Calculated properties

4H-carborundum [P6₃mc], Bi substituting for Si, 4H, hexagonal Si site, charge state +1
functional: HSE06 (partly with r²SCAN force constants) + T-matrix
remark: not checked against measurements; the defect's scattering is probably a little low; a charged defect's resonance can depend on the cell's size; from a small supercell, whose images affect the defect strongly
minimum resonant phonon-scattering frequency, sharp or broad, from the phase shifts δ(ω): 3.6 THz

Cu₃Al [Pmmn], freestanding nanowire (growth direction [100], diameter 0.76 nm), a shorter than b, 16 atoms per repeat, as Al₄Cu₁₂
functional: DFT-r2SCAN
N(EF): 0.211 states/(eV atom)

wet-etch hydrolysis of the Si-N bond in the nitride cluster model Si(NH₂)₃-N(SiH₃)₂ of silicon nitride by water with acetic acid help, explicit solvation by 3 further H2O, 1 mol dm⁻³ etchant, by an associative mechanism
functional: ωB97M-V/SMD//B3LYP-D4
remark: this method missed its lab check; probably overstates the barrier, as another protonated group would leave first; ωB97M-V's Si-N barriers are far below those from measured etch rates
gas-phase electronic contribution to the activation free energy at 25 °C: 18.6 kJ mol⁻¹
continuum solvation component of the Gibbs free energy barrier at 25 °C: 55.0 kJ mol⁻¹
zero-point correction to the Gibbs free energy barrier at 25 °C: -15.8 kJ mol⁻¹
thermal contribution to the activation enthalpy (excluding zero-point energy) at 25 °C: -1.2 kJ mol⁻¹
entropy term (-TΔS) of the free energy barrier at 25 °C: 4.0 kJ mol⁻¹

zirconium(IV) carbide (ZrC) [Fm-3m], Ta diffusion via vacancies, occupying the Zr lattice site, associated with a missing Zr atom
functional: RPBE on r²SCAN geometries
remark: not checked against measurements
Eb(solute–vacancy), with Eb > 0 for attraction: 0.19 eV

Cl/Si(111) at a coverage of one Cl on every top-layer Si atom, etch step (*Si)3SiCl + H2O(g) → (*Si)2SiCl(OH) + *SiH (H2O breaking the Si-Si back bond), 1.15 nm² surface cell
functional: transition-state theory on RPBE//r²SCAN+rVV10
remark: r2SCAN+rVV10 missed its lab check on barriers
log10 of the reaction rate per free site in s⁻¹ from the gas phase at 1 Torr and 25 °C: -45.0
log10 of the reaction rate per free site in s⁻¹ from the gas phase at 1 Torr and 250 °C: -24.7
log10 of the reaction rate per free site in s⁻¹ from the gas phase at 1 Torr and 600 °C: -13.8

aqueous cleavage of the Si-Si bond of SiH(NH2)2-SiH3 (a cluster model of silicon-rich nitride) by water, pure water, 3 explicit water molecules added, via the associative pathway
functional: r²SCAN-D4/SMD//B3LYP-D4
remark: this method missed its lab check
free energy of adduct intermediate IM3 with respect to the isolated reactants at 25 °C: -30.1 kJ mol⁻¹
Gibbs energy of the fourth transition state relative to the separated reactants (Si-Si breaks, 25 °C): 2.0 kJ/mol
G(INT4) − G(separated reactants), bond broken, new group on the center, 25 °C: -39.6 kJ mol⁻¹
G_rel (TS5, H transfer, 25 °C, zero at separated reactants): -41.7 kJ mol⁻¹
Gibbs free energy change from the separated reactants to the product complex at 25 °C: -128.7 kJ mol⁻¹

low-cristobalite SiO₂(101) (single-silanol coverage: 4.9 nm⁻²), band of the O-H stretch of hydrogen-bonded OH bonded to Hf and Si (one mode per cell) at the reacting site before the step O-HfCl3* + H2 → O-HfHCl2* + HCl (earlier: HfCl4 binds at O-H and loses Cl as HCl), cell area 1.6 nm²
functional: HSE06-D3(BJ)
remark: such values missed their lab check in r2SCAN+rVV10
harmonic frequency ω: 3656 cm-1

amorphous gallium-zinc oxide (1:2 Ga:Zn), O atom (bonded to 1 Ga and 2 Zn; 2.77 Å from the defect) at an O vacancy with one H 4.0 Å away (charge -1; as H on metal; the missing O was bonded to 1 Ga and 2 Zn; the metals nearest to the vacant site are Zn at 1.4 Å, Zn at 1.7 Å, Ga at 2.1 Å, Ga at 3.1 Å and Zn at 3.2 Å)
functional: LAK on r²SCAN geometries
remark: such values missed their lab check; a learned potential made the glass; metals trap two of the electrons, and in HSE06 such forms are almost never as stable as charge +1
nuclear quadrupole coupling constant C_Q of ¹⁷O: -2.80 MHz

Sb substituting for Si at the coincidence interface of tetragonal MoSi₂(110) with Ta-terminated WC-type TaN(0001), area per solute 0.71 nm², supercell with 4:9 surface cells, rotation angle 0.1°, in-plane strains in TaN of 2.8% and 2.5%
functional: DFT-r2SCAN
remark: this method missed its lab check; an idealized interface, with no sites tried inside the TaN; the host has moments that may be an artifact; the conductor would break within itself first
Rice-Wang ΔW_sep per solute, solute retained on the cleaved MoSi₂ surface (< 0 embrittling): -2.30 eV
segregation-induced change in W_sep per unit area (solute staying on the MoSi₂ fracture surface): -0.52 J/m^2

niobium on the nitrogen site in freestanding monolayer h-BN
functional: r²SCAN+rVV10 with spin–orbit coupling
remark: the conduction band edge is a weakly bound state; such values missed their lab check
(+/2+) charge transition level below the CBM: 6.88 eV

amorphous gallium-zinc oxide (1:5 Ga:Zn), Zn atom (with a share of the trapped electrons; neighbours O at 2.05, 2.08, 2.18 and 2.42 Å; nearest metal Zn at 2.65 Å; 1.62 Å from the defect) at an O vacancy with one H 2.4 Å away (charge -1; as H on metal; the missing O was bonded to 4 Zn; the metals nearest to the vacant site are Zn at 1.6 Å, Zn at 1.6 Å, Zn at 1.8 Å, Zn at 2.3 Å and Zn at 3.2 Å)
functional: DFT-r2SCAN
remark: a learned potential made the glass; the structure isn't a minimum in HSE06; it may ionize in a larger cell; metals trap two of the electrons, and in HSE06 such forms are almost never as stable as charge +1
s-electron gain inside the atomic sphere vs. the same atom with no defect: 0.07

elementary reaction cyclo[CH₂CH₂CH₂CH₂CH₂]_ads → cyclo[CH₂CH₂CH₂CH₂CH]_ads + H_ads over Al-terminated D023-type ZrAl₃(110)
functional: harmonic transition-state theory on RPBE//rev-vdW-DF2
log10 of the reverse rate constant in s⁻¹ at 300 °C, per site at unit coverages: 4.3
log10 of the reactive sticking probability at 300 °C: -16.7

amorphous gallium-zinc oxide (2:1 Ga:Zn), O atom (bonded to 2 Ga and 1 Zn; 3.53 Å from the defect) at interstitial H (charge -1; as a hydroxyl; nearest metals Ga at 2.4 Å, Zn at 2.4 Å, Zn at 2.5 Å, Ga at 3.0 Å and Ga at 3.4 Å)
functional: DFT-r2SCAN
remark: such values missed their lab check; a learned potential made the glass; metals trap two of the electrons; includes a lasting rearrangement of the glass
nuclear quadrupole coupling constant C_Q of ¹⁷O: 6.15 MHz
ηQ: 0.22

substitutional H on an O site in amorphous indium germanium oxide (In/Ge = 5/1)
functional: DFT-r2SCAN
remark: a learned potential made the glass; not checked against measurements; the RPA puts such levels lower in energy; some of its traps are shallow in r2SCAN, and may ionise in a larger cell
std. dev. of the charge-state transition level ε(+1/-1) over sites: 0.32 eV
σ of ε(+1/-1) over sites, after any downhill hop at each charge: 0.29 eV

the reaction CHC(C)NH2* → CHC(C)NH* + H* on Co/Si-terminated CoSi2(110)
functional: harmonic transition-state theory on RPBE//rev-vdW-DF2
log10 kf(200 °C) in s⁻¹: 1.9
log10 kf(300 °C) in s⁻¹: 3.6
log10 kf(400 °C) in s⁻¹: 4.9
log10 of the reverse rate constant in s⁻¹ at 300 °C, per site at unit coverages: 2.4

wurtzite AlN with Be on 16.7% of the cation sites and Sn on 16.7% of the cation sites, stress-free, one quasi-random Al32Be8Sn8N48 cell, lowest unconstrained path found for polarization reversal in 48 formula units
functional: DFT (LDA)
remark: not checked against measurements
activation barrier for ferroelectric switching: 75.9 meV per formula unit